DFT results

DFT-r2SCAN gives the (1 0 0) surface of Cr2FeSe4 (space group No. 12) a surface energy of 0.56 J/m^2.

r2SCAN+rVV10 predicts that the (1 2 3) surface of CuIn2Se4 (space group No. 82) has a surface energy of 0.52 J/m^2.

DFT-r2SCAN predicts that the (01-12) surface of PdCrO2 (space group R-3m) has a surface energy of 1.31 J/m^2.

r2SCAN+rVV10 gives the (0 1 1) surface of Hf2N2S (space group No. 71) a surface energy of 1.22 J/m^2.

DFT-r2SCAN gives the (010) surface of jeppeite (K2Ti6O13) (space group C2/m) a surface energy of 0.83 J/m^2.

DFT-r2SCAN predicts that the (3 1 0) surface of BaF5Rb4 (space group No. 87) has a surface energy of 0.18 J/m^2.

DFT-r2SCAN predicts that the (1 0 1) surface of B3Pt4 (space group No. 15) has a surface energy of 1.14 J/m^2.

DFT-r2SCAN predicts that the (1 1 -1) surface of Ca2O6ScTa (space group No. 14) has a surface energy of 1.39 J/m^2.

DFT-PBEsol predicts that the (1 1 0) surface of GeZr2 (space group No. 140) has a surface energy of 2.30 J/m^2.

DFT (LDA) predicts that the (3 2 1) surface of GaIrTi6 (space group No. 200) has a surface energy of 2.40 J/m^2.

DFT-r2SCAN predicts that the (1 1 0) surface of Al2Cu5Pd (space group No. 123) has a surface energy of 1.42 J/m^2.

DFT-r2SCAN gives the (1 1 1) surface of Au5Mn2 (space group No. 12) a surface energy of 1.21 J/m^2.

r2SCAN+rVV10 predicts that the (01-12) surface of BiSc3Te2 (space group No. 166) has a surface energy of 0.78 J/m^2.

DFT-r2SCAN gives the (2 1 3) surface of kesterite CZGS (remark: may be polar) a surface energy of 0.61 J/m^2.

DFT-r2SCAN gives the (0 0 1) surface of CoIn8Y2 (space group No. 123) a surface energy of 0.82 J/m^2.

Experimentally, Si3N4 (phase not stated) has a mean surface energy of 1.8 J/m² (clean powder surface). r2SCAN+rVV10 predicts that the (21-31) surface of alpha-trisilicon tetranitride (remark: may be polar) has a surface energy of 3.23 J/m^2.

DFT-r2SCAN predicts that the (1 1 0) surface of wolframite-type scandium orthoniobate has a surface energy of 1.24 J/m^2.

r2SCAN+rVV10 gives the (1 2 2) surface of CuLi3S2 (space group No. 72) a surface energy of 0.65 J/m^2.

DFT-r2SCAN predicts that the (001) surface of Mg8In (space group C2/m) has a surface energy of 0.54 J/m^2.

DFT-r2SCAN gives the (11-20) surface of strontium boroarsenate (SrBAsO5) (space group No. 144) a surface energy of 0.64 J/m^2.

DFT-r2SCAN predicts that the (1 3 0) surface of CuOSc3 (space group No. 63) has a surface energy of 1.30 J/m^2.

DFT-r2SCAN predicts that the (332) surface of Ni3In7 (space group Im-3m) (no spin) has a surface energy of 0.98 J/m^2.

DFT-r2SCAN gives the (211) surface of CsCl-type RuSi (space group Pm-3m) a surface energy of 1.99 J/m^2.

r2SCAN+rVV10 gives the (1 0 1) surface of HfN4Zr2 (space group No. 62) a surface energy of 2.11 J/m^2.

r2SCAN+rVV10 predicts that the (1 0 -2) surface of BaPd2S4 (space group No. 11) has a surface energy of 0.81 J/m^2.

r2SCAN+rVV10 gives the (2 0 1) surface of Al2Pd5Zn (space group No. 55) a surface energy of 1.81 J/m^2.

DFT-r2SCAN gives the (10-12) surface of KNd2S3 (space group No. 194) (remark: perhaps lowered by a distortion) a surface energy of 0.65 J/m^2.

r2SCAN+rVV10 gives the (1 0 1) surface of Cl5CuK2 (space group No. 107) (remark: may be polar) a surface energy of 0.20 J/m^2.

DFT-r2SCAN gives the (1 1 1) surface of lutetium stannate (Lu2Sn2O7) (space group No. 227) a surface energy of 1.30 J/m^2.

r2SCAN+rVV10 gives the (2 1 0) surface of cubic strontium titanium oxide (space group No. 221) a surface energy of 1.51 J/m^2.

r2SCAN+rVV10 predicts that the (20-1) surface of Al2Te5 (space group C2/m) has a surface energy of 0.14 J/m^2.

DFT-r2SCAN gives the (1 1 0) surface of Mg2Pt (space group No. 140) a surface energy of 1.12 J/m^2.